Computed values

According to LDA on r2SCAN+rVV10 geometries, a free-standing (011) slab of monoclinic (P21/c) Hf0.5Zr0.5O2 with 8 cation layers (hafnium and zirconium occupying alternate planes, 1 HF added to each face of the 38 Å² cell) (remark: not checked against measurements) has a surface energy σ (mean of both faces, relative to the crystal and free HF at 0 K) of 0.5 J/m^2, an excess energy over the bulk monoclinic (P21/c) polymorph and free HF molecules at 0 K of 148.8 meV per cation and a ΔE per adsorbed HF with respect to the clean film (negative when adsorption is favored) of -2.932 eV.

According to HSE06 ΔSCF, an O atom (bonded to 1 Si at 1.80 Å and 2 Hf at 2.03 to 2.12 Å; 3.4 Å from the defect's centre; at the interface) at an O vacancy (charge -2; 3.4 Å into the monoclinic HfO2 from the interface) in a stack of interface model of monoclinic HfO2(001) on a-SiO2 (remark: atoms' shifts narrowly missed their lab check; one small model of the interface) has an E_B(O 1s) − mean E_B(O 1s, interior of defect-free monoclinic HfO2) of -0.82 eV.

According to RPBE//r2SCAN+rVV10, a neutral Si atom on As's site in clean GaAs(110) (1.35 nm² cell) (remark: r2SCAN+rVV10 missed its lab check) has a segregation energy from the sixth atomic layer to the top atomic layer, negative if favourable of 0.33 eV, an energy change on moving the atom from the sixth layer to the second layer of 0.02 eV, an E_seg(6→3), negative = favourable of 0.04 eV and a segregation energy from the sixth to the fourth atomic layer, negative if favourable of 0.00 eV.

At the rev-vdW-DF2 level, the elementary step CH3OH* → CH3* + OH* over Ir(211) at an (EtCp) precoverage of 1.6 per nm² (1.82 nm² surface supercell) (remark: not checked against measurements) shows an energy change of the surface reaction, each species adsorbed on its own of -1.15 eV.

According to ωB97X-D3(BJ), the encounter complex in the gas-phase protolytic reaction of WCl2F3 with HF yielding WClF4 and HCl (calculated as a doublet) has a r_W–Cl (bond cleaved in the reaction) of 2.34 angstrom, a Mayer bond order of the W–Cl bond broken in the reaction of 0.97, a r_H–F (bond cleaved in the reaction) of 0.95 angstrom, a Mayer bond order of the H–F bond broken in the reaction of 0.89, a W–F distance (bond formed in the reaction) of 2.34 angstrom and a bond order (Mayer) of the W–F bond formed on going from reactants to products of 0.23.

According to ωB97X-D3(BJ), the transition state of the gas-phase protolysis BBrF2 + HF → BF3 + HBr (singlet path) has an imaginary-mode wavenumber (magnitude) of 907 1/cm and a q_Hirshfeld (first reactant fragment) of -0.10 e.

According to HSE, a Li-on-Al substitution paired with a S-on-N substitution in AlN (charge +2, spin 3/2, about C3v symmetry, nucleus: Li with 4 N at 2.05 to 2.19 Å, 1 S at 2.30 Å and 3 Al at 2.58 Å, part of the defect, 2.05 Å from the atom with the most spin) (remark: the ground state is unsure) has a ⁷Li A-tensor eigenvalue with the smallest absolute value of 5.45 MHz, an intermediate-magnitude principal component of the ⁷Li HFC tensor of 10.8 MHz and a largest-magnitude principal value of the ⁷Li hyperfine tensor of 10.8 MHz.

According to GGA-PBEsol, Gd-doped antipolar orthorhombic Pbca HfO2 with 6.25% Gd on the cation sites and 1.56% charge-compensating O vacancies on the O sites (epitaxially strained to the (001) plane of the polar phase at -1% biaxial strain, in its own lowest-energy orientation, single Hf30Gd2O63 SQS) (remark: not checked against measurements) has a minimum pseudocubic lattice parameter of 4.986 angstrom, an intermediate pseudocubic lattice parameter of 5.103 angstrom and a longest pseudocubic lattice constant of 5.194 angstrom.

According to ωB97M-V/SMD//B3LYP-D4, the aqueous cleavage of the Si-Si bond of Si(OH)-Si at a corner of a ten-atom cage cut from silicon and capped with H, as on a (111) face (a cluster model of silicon) by NH2O⁻ (3 further explicit waters, etchant at 1 mol/L, associative path) (remark: this method missed its lab check) has a gas-phase electronic energy term in the Gibbs free energy barrier ΔG‡ at 25 °C of 45.7 kJ/mol, a solvation contribution to the Gibbs free energy of activation (implicit solvent, 25 °C) of 3.7 kJ/mol, a ΔZPE‡ at 25 °C of -12.4 kJ/mol, a thermal enthalpy term ΔH‡_therm of the Gibbs energy of activation at 25 °C of -0.4 kJ/mol and a -TΔS term in the Gibbs free energy barrier at 25 °C of 2.1 kJ/mol.

At the r²SCAN level, a dangling bond of N3≡Ga• type near the SiO2 interface with both polar faces of Al0.25Ga0.75N (0.6 Å into the Al0.25Ga0.75N from interface 1, the metal face, (0001), of Al0.25Ga0.75N against SiO2, total charge 0, reaction: among the atoms of Ga• + HCl, a step that breaks Ga-Cl, Ga-H, Ga-O and Cl-H and forms Al-Cl and O-H) (remark: one path at one site in one model; a more direct path may be much lower; may include a change elsewhere in the stack; not checked against measurements) shows a ΔE‡ (forward) of 0.03 eV and an activation energy for the reverse reaction, E_a,r of 0.96 eV.

According to RPBE//rev-vdW-DF2, (CH3)2NNH2 on Mo(110) in the presence of preadsorbed acac (2.3 ligands/nm²) (1.75 nm² cell, acac: acetylacetonate) (remark: the same calculation in rev-vdW-DF2 missed its lab check on clean surfaces; the layer has a lower arrangement that the search missed) has an adsorption energy, with more negative values meaning stronger binding of 0.62 eV.

At the HSE06-D3(BJ) on r2SCAN+rVV10 geometries level, a parallel MgCl2 on HfS2 bilayer at the 50% point between AbC AbC and AbC BcA stacking (sites labeled bottom to top, uppercase for anions and lowercase for cations, strained to the same lattice parameter) (remark: not checked against measurements) shows an electrostatic potential difference (vacuum above minus vacuum below) of 58.5 mV.